Computed values

1. Ba-doped antipolar orthorhombic Pbca HfO2 with 3.12% Ba on the cation sites and 1.56% charge-compensating O vacancies on the O sites, clamped to the polar phase's (001) plane at +2% biaxial strain, in its own lowest orientation, one quasi-random Hf31BaO63 cell: LDA (remark: not checked against measurements) theoretical energy gap (counting any defect levels) 4.0 eV
2. t-ZrO2 (space group P42/nmc) with 6.25% Si on cation sites and 1.56% uncompensated V_O per O site, stress-free, one quasi-random Zr30Si2O63 cell: PBEsol (remark: not checked against measurements) theoretical energy gap (counting any defect levels) 1.1 eV
3. polar Pca2₁ phase of ZrO2 with 3.12 cat.% Sr and compensating vacancies on 1.56% of O sites, (001) film at -1% biaxial strain, one quasi-random Zr31SrO63 cell: HSE06 on r²SCAN+rVV10 geometries (remark: not checked against measurements) theoretical energy gap (counting any defect levels) 5.1 eV
4. Pca2₁ Hf0.5Zr0.5O2 with Ga on 6.25% and Ta on 6.25% of the cation sites, stress-free, one quasi-random Hf14Zr14Ga2Ta2O64 cell, lowest unconstrained path found for polarization reversal in 32 formula units: HSE06 on r²SCAN+rVV10 geometries theoretical energy gap (at the transition state) 5.5 eV
5. (Zn, Si)-codoped w-GaN with Zn on 12.5% and Si on 12.5% of cation sites, stress-free, one quasi-random Ga36Zn6Si6N48 cell, lowest unconstrained path found for polarization reversal in 48 formula units: HSE06 on r²SCAN+rVV10 geometries theoretical energy gap (at the transition state) 2.6 eV
6. ZrO2 in the tetragonal P42/nmc structure with Y replacing 6.25% of the cations, charge-balanced by vacancies on 1.56% of the O sites, clamped to the polar phase's (111) plane at +2% biaxial strain, in its own lowest orientation, one quasi-random Zr30Y2O63 cell: HSE06 on r²SCAN+rVV10 geometries (remark: not checked against measurements; the tetragonal cell is distorted, and is tetragonal only on average) theoretical energy gap (counting any defect levels) 5.6 eV
7. cation–anion codoped Pca2₁ ZrO2 (La on 6.25% of cation sites, H on 3.12% of anion sites), stress-free, one quasi-random Zr30La2O62H2 cell: HSE06 (remark: not checked against measurements) theoretical energy gap (counting any defect levels) 5.4 eV
8. wurtzite GaN with Sc on 16.7% of the cation sites, (0001) film at +2% biaxial strain, one quasi-random Ga40Sc8N48 cell, lowest unconstrained path found for polarization reversal in 48 formula units: HSE06 on r²SCAN+rVV10 geometries theoretical energy gap (at the transition state) 3.0 eV
9. polar orthorhombic (Pca21) ZrO2 with Sr on 6.25% of the cation sites and compensating vacancies on 3.12% of the O sites, (111) film at 0% biaxial strain, one quasi-random Zr30Sr2O62 cell: r2SCAN (remark: not checked against measurements) theoretical energy gap (counting any defect levels) 4.0 eV
10. Pb-substituted TiO2 in the brookite phase (1 Pb replacing Ti, 1 O vacancy, 8-f.u. cell), lowest arrangement found, stress-free, space group P1: HSE06 on r²SCAN+rVV10 geometries (remark: not checked against measurements; the brookite cell is partly reconstructed; the brookite cell's phonons weren't tested) theoretical energy gap 3.7 eV
11. Gd-substituted AlN in the layered hexagonal phase, kept flat, with Gd at 8.33% cation-site occupancy, clamped to the wurtzite phase's (0001) plane at +1% biaxial strain, one quasi-random Al44Gd4N48 cell: r²SCAN+rVV10 (remark: the same calculation in HSE06 missed its lab check; 4f levels left out) theoretical energy gap (counting any defect levels) 2.9 eV
12. orthorhombic perovskite lanthanum indate: HSE06 on r²SCAN+rVV10 geometries theoretical energy gap 4.4 eV